Compound & Symmetry & System & Functional & E$_{form}$ [eV] \\
\hline
CaMo6Te6 & P-6 & neutral Ca-on-Mo antisite (site 1 of 2), 26-atom cell, from the pure elements & r²SCAN & 0.24 \\